First-principles data

A Cr atom occupying a vanadium lattice site (Cr_V) in L12 Co3V (1 in every 8 substituted) was studied in r²SCAN, where its density of electronic states g(E) within roughly 0.4 eV on either side of the Fermi level equals 0.824 states/eV per atom.
Ge2K2O7Pb2 in P-3 was studied in HSE, where its lattice parameter along the a axis equals 5.801 Å, its lattice constant c equals 8.042 Å, its mass per unit volume equals 5.313 g/cc, its mean nearest-neighbour (NN) spacing equals 1.982 Å and its shortest interatomic contact equals 1.745 Å.
A free-standing 2D crystal of AlPS4 in C2/m (3-layer slab) was studied in r2SCAN+D4, where its mh* (harmonic average over directions) equals 1.024 m₀.
A neutral missing Al atom (v_Al) (site 2 of 2) in Al3N8Sc5 in P4mm (32-atom supercell, elemental reference states) was studied in MS-B86bl (remark: doubtful: it includes the strain energy of another functional's geometry), where its formation energy E_f equals 7.43 eV.
Within LDA, the (100) facet of N7Sc5Y2 in C2/m (film 10.2 angstroms in thickness) (remark: doubtful: it includes the strain energy of another functional's geometry) is found to have a surface energy per unit area of 1.66 J m⁻².
A neutral Se vacancy (site 2 of 4) in TaSn2S2Se4 in P3m1 (36-atom cell) was studied in r2SCAN+D3(BJ), where its density of electronic states g(E) within roughly 0.4 eV on either side of the Fermi level equals 0.248 states/eV per atom.
Ta3Mo2 in I4/mmm was studied in r2SCAN+rVV10, where its density of electronic states g(E) within roughly 0.4 eV on either side of the Fermi level equals 0.844 states/eV per atom.
A Se atom occupying an O lattice site (Se_O) (4-fold site) in T′-CuLa2O4 in I4/mmm (1 in every 20 substituted) was studied in HSE, where its density of electronic states g(E) within roughly 0.4 eV on either side of the Fermi level equals 0.236 states/eV per atom.
Cd4HgS4Se in P1 was studied in BEEF-vdW, where its calculated width of the largest electronic gap close to EF equals 0.631 eV and its calculated gap between the highest occupied and lowest unoccupied levels equals 0.631 eV.
S3Sc in P21/m was studied in rev-vdW-DF2 (remark: doubtful), where its density of electronic states g(E) within roughly 0.4 eV on either side of the Fermi level equals 0.193 states/eV per atom.
Within r2SCAN+SOC, a neutral missing P atom (v_P) (6-fold site) in La2Ni4P3 in I-4m2 (simulation box of 36 atoms) is found to have a density of electronic states g(E) within roughly 0.4 eV on either side of the Fermi level of 0.465 states/eV per atom.
An Au atom occupying a Pt lattice site (Au_Pt) in AlCu3Pt4 in C2/m (1 in every 16 substituted) was studied in AM05, where its density of electronic states g(E) within roughly 0.4 eV on either side of the Fermi level equals 0.408 states/eV per atom.